First-principles data

crystal, symmetry, case, functional, remark, result, measured
zincblende HfC, -, -, r²SCAN, doubtful, directional harmonic mean hole mass ⟨1/m_h*⟩⁻¹ 0.736 m0, -
B1 MgO, -, "biaxial ε_∥ = -1.2%, (111) plane", LAK, -, directional harmonic mean hole mass ⟨1/m_h*⟩⁻¹ 0.917 m0; E_strain 4.000 meV per atom; mean in-plane stress σ_∥ (positive = tensile) -5.453 GPa, -
cristobalite-like GeSe2, "I-42d, tetragonal", -, LDA, doubtful: it relaxed to a cell whose proportions differ from the given one's by over 8%, directional harmonic mean hole mass ⟨1/m_h*⟩⁻¹ 0.304 m0, -
half-Heusler TiNiSi, -, -, MS2, -, directional harmonic mean hole mass ⟨1/m_h*⟩⁻¹ 1.079 m0, -
antifluorite Na2Se, Fm-3m, at 0.5 GPa, LDA, doubtful, directional harmonic mean hole mass ⟨1/m_h*⟩⁻¹ 0.698 m0, -
antifluorite Rb2Te, -, -, r²SCAN, doubtful, directional harmonic mean hole mass ⟨1/m_h*⟩⁻¹ 2.496 m0, -
InScN2, "P-4m2, tetragonal", -, GGA-PBE, -, directional harmonic mean hole mass ⟨1/m_h*⟩⁻¹ 1.154 m0, -
GaAlN2, P3m1, on the lattice of InAlN2, GGA-PBEsol, -, directional harmonic mean hole mass ⟨1/m_h*⟩⁻¹ 0.454 m0, -
InAlP2, "P3m1, trigonal", "(0001) in-plane biaxial strain of -4.5%, no out-of-plane cell relaxation", SCAN, -, directional harmonic mean hole mass ⟨1/m_h*⟩⁻¹ 0.347 m0; E_strain 62.45 meV per atom; mean in-plane stress σ_∥ (positive = tensile) -10.38 GPa, -
B3 AlP, -, "(001) in-plane biaxial strain of +3%, no out-of-plane cell relaxation", TPSS, -, directional harmonic mean hole mass ⟨1/m_h*⟩⁻¹ 0.344 m0; E_strain 20.86 meV per atom; mean in-plane stress σ_∥ (positive = tensile) 5.132 GPa, -
B4 ZnO, -, "biaxial ε_∥ = +1.2%, (0001) plane", GLLB-SC, -, directional harmonic mean hole mass ⟨1/m_h*⟩⁻¹ 0.796 m0, unstrained ZnO (P63mc): hole mass = 0.59 m_e (overall value)
InAl2PAs2, "I-4m2, tetragonal", -, GGA-PBEsol, -, directional harmonic mean hole mass ⟨1/m_h*⟩⁻¹ 0.202 m0; G_H 35.75 GPa; VRH-averaged elastic modulus E 91.82 GPa; C11 127.6 GPa; C12 32.33 GPa, -
MgHgSe2, "P3m1, trigonal", -, mBJ, -, directional harmonic mean hole mass ⟨1/m_h*⟩⁻¹ 0.333 m0, -
MgZnSSe, "P3m1, trigonal", -, LDA, -, directional harmonic mean hole mass ⟨1/m_h*⟩⁻¹ 0.487 m0, -
cubic Rb2Se, -, -, GGA-PBE, doubtful, directional harmonic mean hole mass ⟨1/m_h*⟩⁻¹ 2.607 m0, -
cubic BaF2, Fm-3m, -, GGA-PBE, doubtful, directional harmonic mean hole mass ⟨1/m_h*⟩⁻¹ 3.965 m0, -
GaBNP, P3m1, -3% biaxial strain in the (0001) plane, GGA-PBEsol, -, directional harmonic mean hole mass ⟨1/m_h*⟩⁻¹ 0.398 m0; G_H 126.7 GPa; VRH-averaged elastic modulus E 314.9 GPa; C11 417.7 GPa; C12 120.8 GPa, -
ScGaAlN3, "I4mm, tetragonal", [110]–[001] shear strain: +4.5%, SCAN, -, directional harmonic mean hole mass ⟨1/m_h*⟩⁻¹ 0.375 m0; E_strain 12.89 meV per atom; τ_shear 9.390 GPa, -
TiSi3C4, "P-4m2, tetragonal", "biaxial ε_∥ = +2%, (001) plane", LDA, doubtful, directional harmonic mean hole mass ⟨1/m_h*⟩⁻¹ 0.683 m0, -
Zn2STe, "R3m, rhombohedral", -1% strain applied along the [0001] axis, PBE+U, -, directional harmonic mean hole mass ⟨1/m_h*⟩⁻¹ 0.242 m0; E_strain 0.746 meV per atom; uniaxial tensile stress (negative in compression) -0.924 GPa, -
beta-SiC, -, +2% axial strain along [001] at fixed cross-section, GFN1-xTB (tight binding), doubtful, directional harmonic mean hole mass ⟨1/m_h*⟩⁻¹ 0.722 m0, "unstrained SiC (3C, F-43m): hole mass = 0.45 m_e"
KYSe2, "R-3m, rhombohedral", lattice fixed to that of KYS2, LDA, -, directional harmonic mean hole mass ⟨1/m_h*⟩⁻¹ 0.358 m0, -
B2PSb, "R3m, rhombohedral", +1.5% strain applied along the [0001] axis, GGA-PBEsol, doubtful: the gap is so narrow that the bands may be inverted, directional harmonic mean hole mass ⟨1/m_h*⟩⁻¹ 0.257 m0, -
rocksalt BaTe, -, "(110) in-plane biaxial strain of +2%, no out-of-plane cell relaxation", GGA-PBEsol, -, directional harmonic mean hole mass ⟨1/m_h*⟩⁻¹ 0.376 m0; E_strain 7.129 meV per atom; mean in-plane stress σ_∥ (positive = tensile) 1.370 GPa, -